Simulation summary

In2CTe [R3m], (11-20) surface, 8.0 Å film
functional: r²SCAN
valence band maximum below the vacuum level: 5.02 eV

wurtzite CuCl [P63mc], (11-20) surface, 9.3 Å film
functional: PBEsol
valence band maximum below the vacuum level: 5.23 eV

Bi6Te6Se2S, sheet
functional: LDA
valence band maximum below the vacuum level: 5.69 eV

Hf1 Pt1 S4 [P2/m, #10], 2D slab, 1-layer-thick film
functional: PBE0@PBE
valence band maximum below the vacuum level: 6.78 eV

CuPt-ordered InGaSb2(11-20) slab [R3m, #160], d_slab = 6.7 Å
functional: PBEsol
valence band maximum below the vacuum level: 4.63 eV

In2 N5 Sc3(110) slab [I4/mmm, #139], d_slab = 4.6 Å
functional: PBE
valence band maximum below the vacuum level: 4.08 eV

Ag1 Se1 Sn1 Te1(11-20) slab [R3m, #160], d_slab = 8.4 Å
functional: WC
valence band maximum below the vacuum level: 5.08 eV

Ge2 Se1 Te1(010) slab [Cm, #8], d_slab = 10.1 Å
functional: PBEsol
valence band maximum below the vacuum level: 4.73 eV

WMoSe2Te2 [Cm], sheet, 1 layer
functional: r²SCAN
valence band maximum below the vacuum level: 5.05 eV

4H-SnS2 [P63mc, #186], 2D slab, 5 monolayers
functional: r2SCAN+rVV10
remark: doubtful
valence band maximum below the vacuum level: 6.88 eV
measured: SnS2 (P-3m1): ionisation energy 6.44 eV (single crystal, 300 K, slight surface contamination, possible band bending, XPS)

scheelite SrWO4(001) slab, d_slab = 11.8 Å
functional: PBEsol
valence band maximum below the vacuum level: 7.22 eV

MgZnO2 [Pmn21], (100) surface, 8.3 Å film
functional: PBE
valence band maximum below the vacuum level: 5.74 eV

cadmoselite (CdSe), (11-20) facet, d_slab = 8.6 Å
functional: PBEsol
valence band maximum below the vacuum level: 5.84 eV
measured: CdSe (wurtzite, P63mc): ionisation energy 6.62 eV (photothreshold)

Cl1 In1 S4 Sb2 [C2/m, #12], 2D slab, 2 monolayers
functional: LDA
valence band maximum below the vacuum level: 6.12 eV

Ge1 S2(10-10) slab [P3221, #154], d_slab = 11.5 Å
functional: r²SCAN
valence band maximum below the vacuum level: 6.43 eV

La1 O8 Ta1 Ti2(100) slab [I-4m2, #119], d_slab = 3.5 Å
functional: PBE
valence band maximum below the vacuum level: 6.87 eV

6H-ZnS(10-10) slab, d_slab = 10.8 Å
functional: revPBE+D3
valence band maximum below the vacuum level: 4.74 eV
measured: ZnS (phase not stated): ionisation energy 7.5 eV

Ga1 In1 Te5(100) slab [I-4, #82], d_slab = 4.0 Å
functional: PBEsol
valence band maximum below the vacuum level: 4.91 eV

beta-SnF2(001) slab, d_slab = 12.4 Å
functional: PBEsol
valence band maximum below the vacuum level: 5.61 eV

Cs1 I2 Rb1, thin film exposing the (11-20) face, ~11 Å slab cut parallel to the {110} planes of the cubic parent structure
functional: PBE
valence band maximum below the vacuum level: 5.22 eV

w-BN(11-20) slab [P63mc, #186], d_slab = 3.8 Å
functional: PBE
valence band maximum below the vacuum level: 6.08 eV

hexagonal Na3P(0001) slab, d_slab = 8.8 Å
functional: PBE+D3(BJ)
valence band maximum below the vacuum level: 2.67 eV

N2 O1 Si2(110) slab [Cmc21, #36], d_slab = 4.7 Å
functional: PBE+D3(BJ)
valence band maximum below the vacuum level: 6.55 eV

Hg1 S1 Se1 Zn1(11-20) slab [P3m1, #156], d_slab = 8.0 Å
functional: HSEsol
valence band maximum below the vacuum level: 6.26 eV